compound & space group & case & functional & remark & heat of solution from its element [eV] \\
\hline
Ta$_{2}$Ge & Pnma, no. 62 & As as a dilute alloying solute & r²SCAN & it replaces Ge; with a chemical potential of -0.87 eV for the replaced atom & -0.91 \\
D024 ZrPd$_{3}$ & P6$_{3}$/mmc, no. 194 & Mo as a dilute alloying solute & r²SCAN & it replaces Zr; with a chemical potential of -2.91 eV for the replaced atom & 0.84 \\
anti-CdI2-type Ti2O & P-3m1 & dilute Al solute & r²SCAN & it replaces Ti; with a chemical potential of -0.33 eV for the replaced atom & 0.63 \\
tetragonal WSi$_{2}$ & - & Zn as a dilute alloying solute & r²SCAN & it replaces Si; with a chemical potential of -0.46 eV for the replaced atom & 0.45 \\